DFT results

aqueous-phase scission of the scandium–nitrogen bond in ScCl2(H2O)-NHSc(OH)2(H2O) (a molecular model for ScN) by HCl, pathway with the new ligand coordinating to the metal first, 3 additional explicit waters, preformed etchant complex at 1 mol/L; LC-ωPBE-D3(BJ)/SMD//B3LYP-D4 (remark: this method missed its lab check; includes the metal's uptake of water; the metal may hold too few waters; forms with a further bridge, which can be much lower, were left out); complexation free energy at 25 °C (reactant complex minus separated reactants) -119.5 kJ/mol; Gibbs free energy of the first transition state (Sc-Cl bond formation) relative to the separated reactants at 25 °C -93.6 kJ/mol; Gibbs energy with respect to the infinitely separated reactants of the intermediate with the bond intact and a new group other than water coordinated to the metal at 25 °C -140.4 kJ/mol; G_rel of transition state 2 (H transfer and Sc–N bond rupture, 25 °C, zero at the isolated reactants) -74.3 kJ/mol; free energy of the product complex with respect to the isolated reactants at 25 °C -181.4 kJ/mol
MoO2I2* → MoOI2* + O* on Mo(321) precovered with 5.4 Al/nm², A = 1.11 nm²; optB88-vdW//rev-vdW-DF2 (remark: the same calculation in rev-vdW-DF2 missed its lab check on clean surfaces' barriers); TS energy vs. gas-phase reactant -5.59 eV; ETS(covered) − ETS(clean), both relative to the gas phase 1.15 eV